[HSE06 + SOC] CsNaTe (P4/nmm), electrons: Seebeck coefficient at 600 K (doping 1e+18 per cm³) = -396 μV/K, Seebeck coefficient at 600 K (doping 1e+19 per cm³) = -204 μV/K, Seebeck coefficient at 600 K (doping 1e+20 per cm³) = -72 μV/K